{"formula": "MgCd₂O₃", "sg": "#164", "case": "ε_biax = +1.5% in the (0001) plane", "xc": "N12", "calculated lowest direct bandgap [eV]": 0.847}
{"formula": "Cs₂SrCaCl₆", "sg": "#225", "xc": "DD-RSH-CAM", "calculated lowest direct bandgap [eV]": 8.509}
{"formula": "Y₂Sc₂AlN₅", "sg": "#160", "case": "uniaxial [11̄00] strain of +2%", "xc": "EV93", "calculated lowest direct bandgap [eV]": 1.159}
{"formula": "SrCu₂O₂", "sg": "#141", "xc": "LDA", "calculated lowest direct bandgap [eV]": 1.664, "experimental value": "band gap 3.3 eV (298 K)"}